Task: estimate the r2SCAN result for SnGe4Si (P3m1, trigonal).
Answer: DOS near EF (about ±0.4 eV) 0.052 states/eV per atom

Task: estimate the PBE+D3(BJ) result for WMoO2S2 (P-6m2, hexagonal) (remark: doubtful: the k-mesh, or the interpolation on it, may be too coarse).
Answer: DOS near EF (about ±0.4 eV) 0.142 states/eV per atom

Task: estimate the r2SCAN result for K6CSe (C2/m, monoclinic).
Answer: DOS near EF (about ±0.4 eV) 0.620 states/eV per atom

Task: estimate the r2SCAN result for kappa-Fe3AlC (Pm-3m, cubic).
Answer: DOS near EF (about ±0.4 eV) 0.704 states/eV per atom, spin polarization P close to the Fermi level -46.64 % and largest on-site spin moment 1.996 μ_B

Task: estimate the PBEsol result for Ir11Ni (P-6m2).
Answer: DOS near EF (about ±0.4 eV) 1.304 states/eV per atom

Q: What does PBEsol give for a Si-on-As substitution in In2PAs (R-3m, rhombohedral) (25% Si doping)?
A: The DOS near EF (about ±0.4 eV) is 0.441 states/eV per atom.

Task: estimate the PBE result for an O-on-N substitution (site 2 of 2) in Ti4CN3 (R-3m, rhombohedral) (8.33% O doping).
Answer: DOS near EF (about ±0.4 eV) 0.379 states/eV per atom

Task: estimate the LAK result for BaSrNb2O6 (I4/mmm, tetragonal).
Answer: DOS near EF (about ±0.4 eV) 0.246 states/eV per atom

Q: What does LAK give for Au3AgIn (P3m1, trigonal)?
A: The DOS near EF (about ±0.4 eV) is 0.354 states/eV per atom.

Task: estimate the r2SCAN result for PtPdNi2Si3Ge (Pm).
Answer: DOS near EF (about ±0.4 eV) 0.300 states/eV per atom and alloy formation enthalpy from the Pm parent compounds PtPdNi2Ge4 and PtPdNi2Si4 2.823 meV/atom

Q: What does PBEsol give for RuNi2Si3 (P-4m2)?
A: The DOS near EF (about ±0.4 eV) is 0.630 states/eV per atom.

Q: What does r2SCAN give for NbVN2 (Pmm2)?
A: The DOS near EF (about ±0.4 eV) is 0.144 states/eV per atom.

Task: estimate the rSCAN result for a Zn-on-Ni substitution (next to 4 Co, 4 Mn and 4 Ni) in Mn2Co3Ni3 (P-4m2, tetragonal) (16.7% Zn doping).
Answer: DOS near EF (about ±0.4 eV) 0.801 states/eV per atom, spin polarization P close to the Fermi level -53.74 %, net spin magnetisation per cell 27.42 μ_B and largest on-site spin moment 3.565 μ_B

Q: What does r2SCAN+rVV10 give for TaNbC2 (R-3m, rhombohedral)?
A: The DOS near EF (about ±0.4 eV) is 0.319 states/eV per atom.

Task: estimate the PBE result for NiAl3 (Cmmm).
Answer: DOS near EF (about ±0.4 eV) 0.429 states/eV per atom

Q: What does PBE give for Ru substituting for Co in Co3PdSi4 (R3) (1 in 12)?
A: The DOS near EF (about ±0.4 eV) is 0.326 states/eV per atom.

Q: What does r2SCAN give for Cu (Fm-3m) (remark: doubtful)?
A: The DOS near EF (about ±0.4 eV) is 0.282 states/eV per atom.

Task: estimate the PBE result for a neutral O interstitial in HfTiB2 (P21/m) (32-atom cell).
Answer: DOS near EF (about ±0.4 eV) 0.473 states/eV per atom

Q: What does optB88-vdW give for a Ga-on-Sn substitution (4-fold site) in Sn5C3 (P-43m, cubic) (sublattice concentration 1/20) (remark: doubtful)?
A: The DOS near EF (about ±0.4 eV) is 0.244 states/eV per atom.

Q: What does PBEsol give for TiTa2Co9 (P3m1, trigonal)?
A: The DOS near EF (about ±0.4 eV) is 1.367 states/eV per atom, the spin polarization P close to the Fermi level is -27.27 % and the largest on-site spin moment is 1.383 μ_B.

Q: What does rev-vdW-DF2 give for a Co-on-Ni substitution in NiTeSe (P3m1, trigonal) (sublattice concentration 1/9)?
A: The DOS near EF (about ±0.4 eV) is 0.496 states/eV per atom.

Q: What does r2SCAN give for a Se-on-N substitution (next to 5 Hf and 1 Zr) in Hf5ZrN6 (C2/m, monoclinic) (16.7% Se doping)?
A: The DOS near EF (about ±0.4 eV) is 0.321 states/eV per atom.

Q: What does LDA give for a Zn-on-Co substitution in Co2NiSi6 (P-3m1, trigonal) (sublattice concentration 1/8)?
A: The DOS near EF (about ±0.4 eV) is 0.186 states/eV per atom.

Task: estimate the PBEsol result for MgB2Si2 (Pnnm, orthorhombic).
Answer: DOS near EF (about ±0.4 eV) 0.280 states/eV per atom

Task: estimate the PBE result for WMoP3As (Cm, monoclinic).
Answer: DOS near EF (about ±0.4 eV) 0.361 states/eV per atom

Q: What does r2SCAN give for Ti2InC MAX phase?
A: The DOS near EF (about ±0.4 eV) is 0.341 states/eV per atom.

Q: What does LAK give for a Bi-on-Si substitution (next to 1 Si and 3 Sn) in Si3CSn2 (P3m1, trigonal) (sublattice concentration 1/12)?
A: The DOS near EF (about ±0.4 eV) is 0.169 states/eV per atom.

Task: estimate the revPBE result for Ti2GeSi3 (P2/c, monoclinic).
Answer: DOS near EF (about ±0.4 eV) 0.369 states/eV per atom

Task: estimate the LAK result for a neutral missing In atom (4-fold site) in In2AlNSb2 (P3m1, trigonal) (24-atom supercell).
Answer: DOS near EF (about ±0.4 eV) 0.257 states/eV per atom

Task: estimate the rVV10 result for TaW2MoN4 (P-3m1).
Answer: DOS near EF (about ±0.4 eV) 0.425 states/eV per atom

Q: What does PBEsol give for TaNbMo2As8 (Cm, monoclinic)?
A: The DOS near EF (about ±0.4 eV) is 0.318 states/eV per atom.

Q: What does AM05 give for a Sb-on-Si substitution in YFe2Si2 (I4/mmm, tetragonal) (sublattice concentration 1/10) (remark: doubtful)?
A: The DOS near EF (about ±0.4 eV) is 0.817 states/eV per atom.